Computed values

tetragonal LiLuCrO4 (P4/nmm) by r2SCAN meta-GGA -> net magnetization 0.29 μB/atom
monoclinic ordered CoGe0.25Si0.75 (Pm) by DFT (PBE) -> net magnetization 0.16 μB/atom